First-principles data

formula & symmetry & theory & result \\
\hline
CoTeI & Pmmn & r2SCAN+rVV10 & average Bader volume per Co atom 12.1 Å3; average Bader volume per Te atom 27.6 Å3; average Bader volume per I atom 39.0 Å3 \\
TiFe6Ga & P4/mmm & r²SCAN & average Bader volume per Ti atom 9.7 Å3; average Bader volume per Fe atom 12.7 Å3; average Bader volume per Ga atom 12.8 Å3 \\